Calculated properties

Calculations on a Ca–In defect pair (Ca_Ga–In_Ga) in monoclinic gallium oxide (charge 0, spin 1/2, on the Ga site with 6 O at a mean 2.00 Å and the Ga site with 6 O at a mean 2.00 Å, about C1 symmetry, nucleus: Ca with 6 O at 2.14 to 2.32 Å, part of the defect, 2.32 Å from the atom with the most spin) with PBEsol on HSE06 geometries (remark: the isotropic part lacks core polarization) yield a ⁴³Ca Fermi-contact hyperfine constant of 1.90 MHz and an anisotropic ⁴³Ca hyperfine constant b (A∥ = a + 2b) of -0.17 MHz.